Computed values

formula & space group & case & functional & remark & γ$_{surf}$ [J/m²] \\
\hline
NbTe$_4$(100) & P4/mcc, no. 124 & 13.0 Å film & DFT-LDA & doubtful: it includes the strain energy of another functional's geometry & 0.3 \\